When the gas-phase dissociation EtOH → CH3CHOH + H (parent molecule: ethanol) is calculated with PBE0-D3(BJ)//ωB97X-D3(BJ) (remark: not checked against measurements), the bond dissociation energy at 0 K is 3.81 eV. We ran PBE0-D3(BJ)//ωB97X-D3(BJ) on Cl atom loss from gaseous CH3CCl3 to form CH3CCl2 (parent molecule: 1,1,1-trichloroethane) (remark: not checked against measurements) and found that its bond dissociation energy at 0 K is 3.00 eV. We ran B2GP-PLYP-D3(BJ)//ωB97X-D3(BJ) on the gas-phase dissociation Mo(iPrCp)H → MoH + iPrCp (remark: not checked against measurements; a ground state's spin is unsure) and found that its bond dissociation energy at 0 K is 3.37 eV. We ran B2GP-PLYP-D3(BJ)//ωB97X-D3(BJ) on the gas-phase dissociation N2 → N + N (parent molecule: nitrogen) (remark: not checked against measurements) and found that its bond dissociation energy at 0 K is 9.62 eV. We ran PBE0-D3(BJ)//ωB97X-D3(BJ) on the gas-phase dissociation RhCp(PMe3) → Rh(PMe3) + Cp (remark: not checked against measurements; a ground state's spin is unsure) and found that its bond dissociation energy at 0 K is 2.94 eV. We ran ωB97M-V//ωB97X-D3(BJ) on H atom loss from gaseous InH2(NH3) to form InH(NH3) (remark: not checked against measurements) and found that its bond dissociation energy at 0 K is 1.67 eV. When the gas-phase dissociation Ru(CO)2(CNMe) → Ru(CO)(CNMe) + CO (CNMe: methyl isocyanide) is calculated with CCSD(T)//ωB97X-D3(BJ) (remark: not checked against measurements; a ground state's spin is unsure), the bond dissociation energy at 0 K is 1.81 eV. When the gas-phase dissociation BClBr2 → BBr2 + Cl is calculated with PBE0-D3(BJ)//ωB97X-D3(BJ) (remark: not checked against measurements), the bond dissociation energy at 0 K is 4.97 eV. We ran CCSD(T)//ωB97X-D3(BJ) on vapor-phase BH(NH2) splitting into neutral BH and NH2 fragments (remark: not checked against measurements) and found that its bond dissociation energy at 0 K is 4.89 eV. When the gas-phase dissociation Si(NMe2) → Si + NMe2 is calculated with B2GP-PLYP-D3(BJ)//ωB97X-D3(BJ) (remark: not checked against measurements), the bond dissociation energy at 0 K is 3.94 eV. We ran PBE0-D3(BJ)//ωB97X-D3(BJ) on Cl atom loss from gaseous FeCl(CO)4 to form Fe(CO)4 (remark: not checked against measurements; a ground state's spin is unsure) and found that its bond dissociation energy at 0 K is 3.07 eV. When the gas-phase dissociation HfCl4(OMe2) → HfCl3(OMe2) + Cl is calculated with B2GP-PLYP-D3(BJ)//ωB97X-D3(BJ) (remark: not checked against measurements), the bond dissociation energy at 0 K is 5.18 eV. When vapor-phase Co(CO)4 splitting into neutral Co(CO)3 and CO fragments is calculated with r2SCAN-D4//ωB97X-D3(BJ) (remark: not checked against measurements), the bond dissociation energy at 0 K is 1.56 eV. When Cl atom loss from gaseous MoCl2I to form MoClI is calculated with CCSD(T)//ωB97X-D3(BJ) (remark: not checked against measurements), the bond dissociation energy at 0 K is 3.89 eV. When the gas-phase dissociation CrOCl3 → CrCl3 + O is calculated with r2SCAN-D4//ωB97X-D3(BJ) (remark: not checked against measurements), the bond dissociation energy at 0 K is 4.70 eV. When the gas-phase dissociation Ir(SiH3)(CO)3 → Ir(CO)3 + SiH3 is calculated with B2GP-PLYP-D3(BJ)//ωB97X-D3(BJ) (remark: not checked against measurements), the bond dissociation energy at 0 K is 3.24 eV. We ran CCSD(T)//ωB97X-D3(BJ) on the gas-phase dissociation Hdmpd → CH3CCHC(CH2)CH3 + CH3 (parent molecule: 2,4-dimethyl-1,3-pentadiene) (remark: not checked against measurements) and found that its bond dissociation energy at 0 K is 4.07 eV. When the gas-phase dissociation La(iPrCp)3 → La(iPrCp)2 + iPrCp is calculated with PBE0-D3(BJ)//ωB97X-D3(BJ) (remark: not checked against measurements), the bond dissociation energy at 0 K is 4.13 eV. We ran PBE0-D3(BJ)//ωB97X-D3(BJ) on the gas-phase dissociation CH2I → CH2 + I (remark: not checked against measurements) and found that its bond dissociation energy at 0 K is 2.86 eV. When the gas-phase dissociation TiBr3 → TiBr2 + Br is calculated with ωB97M-V//ωB97X-D3(BJ) (remark: not checked against measurements), the bond dissociation energy at 0 K is 3.55 eV. When Cl atom loss from gaseous WF2Cl to form WF2 is calculated with CCSD(T)//ωB97X-D3(BJ) (remark: not checked against measurements; a ground state's spin is unsure), the bond dissociation energy at 0 K is 3.89 eV. When the gas-phase dissociation TaF5(NHMe2) → TaF4(NHMe2) + F is calculated with ωB97M-V//ωB97X-D3(BJ) (remark: not checked against measurements), the bond dissociation energy at 0 K is 6.28 eV. When H atom loss from gaseous GeHF to form GeF is calculated with CCSD(T)//ωB97X-D3(BJ) (remark: not checked against measurements), the bond dissociation energy at 0 K is 2.84 eV. We ran CCSD(T)//ωB97X-D3(BJ) on the gas-phase dissociation GaH3(NMe3) → GaH2(NMe3) + H (remark: not checked against measurements) and found that its bond dissociation energy at 0 K is 3.59 eV. We ran ωB97M-V//ωB97X-D3(BJ) on the gas-phase dissociation aniline → C6H6N (SMILES [NH]c1ccccc1) + H (remark: not checked against measurements) and found that its bond dissociation energy at 0 K is 3.89 eV. We ran r2SCAN-D4//ωB97X-D3(BJ) on F atom loss from gaseous C6F14 to form CF3CFCF2CF2CF2CF3 (parent molecule: perfluorohexane) (remark: not checked against measurements) and found that its bond dissociation energy at 0 K is 4.73 eV. We ran PBE0-D3(BJ)//ωB97X-D3(BJ) on the gas-phase dissociation InFI → InF + I (remark: not checked against measurements) and found that its bond dissociation energy at 0 K is 0.86 eV. We ran PBE0-D3(BJ)//ωB97X-D3(BJ) on vapor-phase Pd(O2CH)2 splitting into neutral Pd(O2CH) and O2CH fragments (remark: not checked against measurements) and found that its bond dissociation energy at 0 K is 3.23 eV. We ran CCSD(T)//ωB97X-D3(BJ) on the dissociation of gaseous W(PH3) into W and PH3 (remark: not checked against measurements; includes a large, rough spin-orbit shift; a ground state's spin is unsure; the neutral has a lower form) and found that its bond dissociation energy at 0 K is 0.87 eV. We ran CCSD(T)//ωB97X-D3(BJ) on vapor-phase SnCl2(C2H4) splitting into neutral SnCl2 and C2H4 fragments (remark: not checked against measurements) and found that its bond dissociation energy at 0 K is 0.30 eV. We ran CCSD(T)//ωB97X-D3(BJ) on the gas-phase dissociation SiH(OMe) → Si(OMe) + H (remark: not checked against measurements) and found that its bond dissociation energy at 0 K is 3.18 eV. We ran PBE0-D3(BJ)//ωB97X-D3(BJ) on Cl atom loss from gaseous AsH2Cl to form AsH2 (remark: not checked against measurements) and found that its bond dissociation energy at 0 K is 3.14 eV.